crystal & symmetry & system & theory & result \\
\hline
SbTe$_{3}$ & P4/mmm & - & r2SCAN+rVV10 & bulk modulus B 58 GPa \\
Co$_{2}$BeSi & Fm$\bar{3}$m & - & r2SCAN & modulus of elasticity in shear 137 GPa; Young's modulus 346 GPa \\
(111)-oriented La$_{2}$Pt$_{3}$Ge surface & Pmm2 & - & BEEF-vdW, on RPBE's structures & E$_{ads}$(H) from BEEF-vdW -0.09 eV \\
CuRuO$_{4}$ & I4$_{1}$md & - & r2SCAN & modulus of elasticity in shear 72 GPa; Young's modulus 194 GPa \\
(013)-oriented Y$_{6}$GaS$_{4}$ surface & Cmcm & - & r2SCAN+rVV10 & work function Φ 3.59 eV \\
EuRhIn & Pnma & - & r2SCAN & formation energy per atom -0.65 eV atom⁻¹ \\
B1 ZnO & - & copper interstitial ($\mathrm{Cu_{i}}$) & r2SCAN, against HSE06's band edges & ionisation energy of the defect's deepest level with respect to the closer band edge 1.02 eV \\
WCr$_{2}$ & I4/mmm & - & r2SCAN & formation energy per atom 0.18 eV atom⁻¹ \\